DFT results

r²SCAN gives Sc2Mg3Al3 [Pm] a mean Bader basin volume (Sc) of 13.8 Å³, a mean Bader basin volume (Mg) of 7.9 Å³ and a mean Bader basin volume (Al) of 34.9 Å³. r²SCAN gives NbFeAs [F-43m, cubic] an electron density of states mass of 0.70 m_e, an effective density of conduction states at 300 K of 1.5e+19 per cm³, a distance to the next conduction band of 0.62 eV, a hole mass of 0.94 m_e, a hole density of states mass of 3.8 m_e and an effective density of valence states at 300 K of 1.9e+20 per cm³. r²SCAN predicts that Zn4GaAl [Pmmm] has a colour CIELAB (L*) of 91, a colour CIELAB (a*) of 3, a colour CIELAB (b*) of -4 and a colour CIELAB (C*) of 5. r²SCAN predicts that WMoB2 [Amm2] has an absorption of a small sphere in water (400 to 700 nm) of 15 μm²/μm³ and an absorption of a small sphere in water (700 to 1350 nm) of 3.7 μm²/μm³. r²SCAN+rVV10 gives Cs2FeSe2 [Ibam, orthorhombic] a calculated band gap of 1.08 eV. r²SCAN gives SrMg2Sn [P4/nmm, tetragonal] a field gradient Vzz (Sr) of 3.49 ×10²¹ V/m², a field gradient's asymmetry (Sr) of 0.00, a quadrupole coupling size (Sr) of 25.8 MHz, a highest NQR line (Sr) of 4.29 MHz, a field gradient Vzz (Sn) of 10.2 ×10²¹ V/m² and a field gradient's asymmetry (Sn) of 0.00. r²SCAN+rVV10 predicts that Ba2Cu2USe5 [C2/m, monoclinic] has a shear modulus of 27.4 GPa, a Young's modulus of 69.6 GPa, a Poisson ratio of 0.27, a density of 6.66 g/cm³, a hydrostatic bulk modulus of 50.7 GPa and a universal anisotropy index of 0.49. r²SCAN+rVV10 gives Rb2Cu2CrTe4 [C2/m, monoclinic] a nearest neighbours (Cu–Te) of 2.60 Å, a nearest neighbours (Cr–Te) of 2.77 Å and a nearest neighbours (Rb–Te) of 3.59 Å. r²SCAN gives YPd5Sn2 [Immm, orthorhombic] an interband ε2 (3 eV) of 14 and an interband ε2 (5 eV) of 7.1. HSE06 gives RbInZrF6 [P-31c] a calculated band gap of 3.27 eV. r²SCAN predicts that Rb2ZnO2 [P2_1/c, monoclinic] has an electron mass (at 6° from a) of 0.39 m_e and an electron mass (across that direction) of 0.43 m_e. r²SCAN+rVV10 gives Cs2Cu2AuI6 [C2/m] a formation energy of -0.71 eV/atom. r²SCAN+U gives CrSn2V3(PO4)6 [P1, triclinic] a log moment slope with log volume of 0.03 and a hydrostatic bulk modulus of 52.3 GPa. r²SCAN gives SrPd4Bi [F-43m] a unscreened plasma energy of free electrons of 3.48 eV, a lowest plasmon of 9.17 eV, a plasmonic quality −ε1/ε2 at 633 nm of 0.58, a sunlight absorbed by an opaque piece of 40 %, a daylight through a 10 nm film of 30 % and a mean interband ε2 from 800 to 2500 nm of 38. r²SCAN predicts that Cs2PbTa2O7 [Imm2, orthorhombic] has a hole mass (along a) of 1.3 m_e and a hole mass (along c) of 1.3 m_e. r²SCAN predicts that K3V(O2)4 [I-42m, tetragonal] has a mean Bader charge (K) of 0.88 e, a mean Bader charge (V) of 2.25 e and a mean Bader charge (O) of -0.61 e. r²SCAN gives ordered Mg0.2Zn0.8Zr [P4/mmm, tetragonal] a volume of 19.0 Å³/atom. r²SCAN+U predicts that Sr3TiV2O9 [C2] has an elastic constant (C44) of 114 GPa, an elastic constant (C55) of 109 GPa, an elastic constant (C66) of 112 GPa, an elastic constant (C15) of 6.6 GPa, an elastic constant (C25) of 4.2 GPa and an elastic constant (C35) of 8.0 GPa. r²SCAN+rVV10 predicts that Rb4Ag3Cl10 [I4/mmm, tetragonal] has a daylight through a 10 nm film of 91 %, a width of hyperbolic range of 0.08 eV and a mean interband ε2 from 800 to 2500 nm of 8.1. r²SCAN shifted to the HSE06 gap + spin-orbit coupling gives Rb2CaI2Br2 [I4/mmm, tetragonal] an onset of direct absorption at 1 per μm of 4.79 eV, a calculated onset above band gap of 0.07 eV, an onset of direct absorption at 10 per μm of 5.29 eV, a direct absorption at 589 nm of 0.00 per μm and an efficiency of an ideal solar cell 0.5 μm thick by direct absorption of 0.0 %. r²SCAN+rVV10 gives K2TbTmS4 [P2/m] an electron effective mass of 0.57 m_e. r²SCAN+U+rVV10 gives YCrCl6 [C2, monoclinic] a Curie Weiss temperature of 1.3 K. r²SCAN gives CaLaF5 [C2/c, monoclinic] a quadrupole coupling size (La) of 76.9 MHz and a highest NQR line (La) of 16.3 MHz. r²SCAN gives ordered Mg0.5Zn4.5Cu [P6/mmm, hexagonal] a colour CIELAB (L*) of 88, a colour CIELAB (a*) of 2, a colour CIELAB (b*) of -3 and a colour CIELAB (C*) of 3.